Computed values

When the reaction SiH3Cl* → SiH3* + Cl* on Ni-terminated δ-Ni2Si(100) (axes b < a < c) precovered with 5.7 Cl per nm² (simulation cell of 1.05 nm² in the surface plane) is calculated with harmonic transition-state theory on RPBE//rev-vdW-DF2 (remark: the barrier may be too high, as the path starts above the reactants' lowest state), the log10(k_rev/s⁻¹) at 300 °C, per site at unit coverages is 9.0 and the log10 of the reactive uptake coefficient at 300 °C, excluding site blocking by the layer is -5.4.
We ran transition-state theory with Eckart tunneling on PBE0-D3(BJ)//ωB97X-D3(BJ) on the gas-phase abstraction Rh(MeCp)(chd) + Br → Rh(cyclo[CH2CHCHCHCHCH])(MeCp) + HBr (chd: 1,3-cyclohexadiene) (remark: not checked against measurements; overstated, as the saddle lies below the reactants) and found that its log10 of the high-pressure-limit rate constant (cm³ molecule⁻¹ s⁻¹) at 100 °C is -9.6, its log10 of the high-pressure-limit rate constant (cm³ molecule⁻¹ s⁻¹) at 200 °C is -9.5, its log10 of the high-pressure-limit rate constant (cm³ molecule⁻¹ s⁻¹) at 300 °C is -9.5 and its log10 of the high-pressure-limit rate constant (cm³ molecule⁻¹ s⁻¹) at 400 °C is -9.7.
We ran r²SCAN on a Zn atom (bonded to 4 O; to 5 O without the defect; 3.88 Å from the defect) at interstitial H (charge -1; as a hydroxyl; nearest metals Zn at 2.3 Å, Zn at 2.3 Å, Zn at 2.6 Å, In at 2.6 Å and In at 2.6 Å) in a-In-Zn-O (cation ratio In:Zn = 1:5) (remark: not checked against measurements; a learned potential made the glass; metals trap two of the electrons, and in HSE06 such forms are almost never as stable as charge +1; without the cell's charged background, about 0.2 eV higher per unit of positive charge; with the core hole its sign may differ) and found that its initial-state ΔBE(Zn 1s) vs. the Zn mean in the defect-free film is 0.49 eV and its initial-state Zn 1s core-level binding energy shift relative to the same atom in the defect-free structure is 0.20 eV.
When the reaction Al(acnac)* + F* + Hacnac(g) → Al(acnac)2* + HF(g) (acnac = 4-iminopent-2-en-2-olate) at the added Al atom (originally bonded to 5 F) on α-AlF3(01-12) with one added AlF3 unit (1.92 nm² cell) is calculated with RPBE//r2SCAN+rVV10 (remark: not checked against measurements; a state may be metastable), the ΔE_uptake of the ligand is -0.06 eV.
We ran DD-PBE0 on HSE06 geometries on a Ti–H defect pair (Ti_Hf–Hᵢ) in ferroelectric orthorhombic HfO₂ (charge 0, spin 1/2, about C1 symmetry, nucleus: Ti with 7 O at 2.08 to 2.34 Å and 1 H at 2.30 Å, part of the defect and with the most spin) (remark: the electron may be partly the host's own) and found that its N↑ − N↓ in the atom's Voronoi cell is 0.901 electrons.
We ran GGA-PBEsol on Bi_2 cluster adsorbed on Ag(111) (lowest-energy isomer identified, without surface reaction) (remark: the same calculation in r2SCAN+rVV10 missed its lab check) and found that its energy gain per atom on clustering of isolated adatoms (positive if clustering is favorable) is 0.22 eV, its dissociation energy for loss of one atom as an isolated adatom is 0.44 eV and its binding energy per atom relative to free atoms (positive = bound) is 3.02 eV.
When Mn on 1L 1T-PtSe₂ (one adsorbed atom) is calculated with GGA-PBEsol (remark: the same calculation in r2SCAN+rVV10 missed its lab check on barriers; the adatom is metastable, as it's lower once it enters or rearranges the surface; it may sink or react before it hops; assumes that the spin changes freely along the path), the ΔE_hop, easy direction is 0.314 eV.
We ran ωB97M-V//ωB97X-D3(BJ) on the gas-phase dissociation AlMe2(AsH3)⁻ (in loosely held pieces) → AlMe2⁻ + AsH3 (remark: not checked against measurements) and found that its 0 K dissociation energy is 0.13 eV.
We ran RPBE on N solute atom at a CSL interface of Cu(111) and Ti(0001) (0.66 nm² of interface per solute atom, supercell with 4:3 surface cells, rotation angle 30°, in-plane strains in Ti of -0.6% and -0.6%) (remark: the same calculation in r2SCAN missed its lab check; an idealized interface, with no sites tried inside the Ti; a lower, rearranged form isn't counted; the conductor would break within itself first) and found that its Rice-Wang change in work of separation per solute atom, solute on the Cu fracture surface (negative if embrittling) is 3.28 eV.
We ran r2SCAN-D4//ωB97X-D3(BJ) on the reactant complex of the gas-phase insertion MoHCp(CO)3 + SiH2 → Mo(SiH3)Cp(CO)3 (singlet) (remark: not checked against measurements) and found that its H − H(separated reactants) at 298 K is -71.4 kJ/mol.
When substitutional Pt on the Ti site in rutile TiO₂ (M_tot = 1 μ_B at q = +1, M_tot = 0 μ_B at q = 0) is calculated with HSE (remark: depends on the cell's size; the host also self-traps holes; such energies were too low in their lab check), the vertical optical ionization energy, hole to the valence band, initial charge state +1 is 1.60 eV.
When an O atom (bonded to 3 Ga; 3.68 Å from the defect) at interstitial H (charge +1; as a hydroxyl; nearest metals Zn at 2.4 Å, Ga at 2.6 Å, In at 2.7 Å, Ga at 2.9 Å and Ga at 3.3 Å) in a-In–Ga–Zn–O with cation ratio In:Ga:Zn = 1:4:1 is calculated with r²SCAN (remark: not checked against measurements; a learned potential made the glass; without the cell's charged background, about 0.2 eV higher per unit of positive charge; with the core hole its sign may differ), the initial-state ΔBE(O 1s) vs. the O mean in the defect-free film is -0.05 eV and the initial-state O 1s core-level binding energy shift relative to the same atom in the defect-free structure is -0.02 eV.